DFT results

Ag2PtBr6 (R-3) was studied in r2SCAN+rVV10 shifted to the HSE06 gap, where its n_∞ equals 2.47, its ε_inf equals 6.12, its real refractive index (589 nm) equals 3.08, its Δn(λ → ∞) equals 0.055, its Δn(589 nm) equals 0.188 and its direct absorption edge (α = 1 μm⁻¹) equals 2.17 eV.

Within r2SCAN+U shifted to the HSE06 gap, Ni₄O(PO₄)₂ (P2₁/c) is found to have a n_∞ of 1.81, an ε_inf of 3.29, a real refractive index (589 nm) of 1.84, a Δn(λ → ∞) of 0.016, a Δn(589 nm) of 0.018 and an Abbe's number of 43.